Computed values

formula & space group & system & theory & remark & result & measured \\
\hline
SnCd2Zn3Te6 & P3m1 & - & DFT (PBEsol) & doubtful & average high-frequency dielectric constant 10.10; mean long-wavelength refractive index 3.178 & - \\
NbRh2Hg & I4/mmm & ε_biax = +2% in the (001) plane & SevenNet-l3i5 (machine-learned potential) & doubtful: it relaxed to a cell whose proportions differ from the given one's by over 8% & lowest q = 0 optical phonon frequency ν_opt (minus sign if imaginary) -45.02 cm-1 & - \\
NiCrF6 & R-3 & lattice fixed to that of NiMoF6 & r2SCAN+rVV10 & - & largest local magnetic moment (spin contribution) 1.824 Bohr magnetons & - \\
Sc2Ir3Zn & P-3m1 & - & PET-OMat-S (machine-learned potential) & - & elastic constant C44 44.92 GPa; Poisson's ratio from the Hill-averaged bulk and shear moduli 0.351; polycrystalline longitudinal elastic wave velocity vl 4.321 km s⁻¹; transverse sound velocity vt of the polycrystalline aggregate 2.069 km s⁻¹; Debye temperature (elastic) 275.7 K & - \\
Ga2Te5 & I4/m & -2.4% biaxial strain in the (001) plane & r2SCAN meta-GGA & - & a 7.947 angstrom; cell parameter along the c axis 6.967 angstrom; calculated density 5.868 g/cm³; average nearest-neighbor distance ⟨dNN⟩ 2.703 angstrom; shortest center-to-vertex distance in the Ga coordination polyhedron 2.650 angstrom; largest Ga–ligand distance in the first coordination shell 2.650 angstrom & unstrained Ga2Te5 (tetragonal, I4/m): a = 7.913, c = 6.848 Å, density = 5.85 g/cm³ (single crystal, directly measured density) \\
KNa2TlBr4 & P2/m & - & HSE03 & - & highest Γ-point phonon frequency of the simulation cell 153.6 cm-1 & - \\
L12 Mn3Ge & Pm-3m & - & HSE06 hybrid DFT & - & magnetic moment per atom 3.21 Bohr magnetons per atom & Mn3Ge (D0_22, I4/mmm): saturation moment per atom = 0.23 μB (298 K, composition Mn3.4Ge) \\
AgCuCdSiSe4 & I-4 & - & HSE06 hybrid DFT & - & ΔHf -0.50 eV atom⁻¹ & - \\
aluminum tantalate & I4_1md & - & DFT-LDA & doubtful: it includes the strain energy of another functional's geometry & ΔHf -3.27 eV atom⁻¹ & - \\
LuScV2O8 & I-4 & - & r2SCAN meta-GGA & - & lowest q = 0 optical phonon frequency ν_opt (minus sign if imaginary) 141.8 cm-1 & - \\
ScLaPt2Al2 & P-3m1 & at 4 GPa & HSE06 hybrid DFT & without LO-TO splitting & top zone-centre optical mode 341 cm-1 & - \\
potassium hexahydridosilicate & Fm-3m & - & HSE06 hybrid DFT & - & ΔHf -0.20 eV atom⁻¹ & - \\
Se2Te & C2 & - & HSE06+D3 & - & lowest q = 0 optical phonon frequency ν_opt (minus sign if imaginary) 94.17 cm-1 & - \\
CsBaGaCl6 & P312 & - & HSE06+BSE & - & lowest direct exciton binding energy 1.884 eV; photon energy of the first optically allowed exciton resonance 3.604 eV; n(589 nm) with excitonic effects 1.760 & - \\
ordered CuBS0.5Te1.5 & C2 & - & DFT-LDA & - & ΔHf 0.03 eV atom⁻¹ & - \\
Ta2V2CN & P3m1 & - & SOGGA & - & ΔHf -0.78 eV atom⁻¹ & - \\